Q: What does DFT-HSE06 give for Ag₂SnSe₃ in Cmc2₁?
A: The computed least direct gap is 0.69 eV.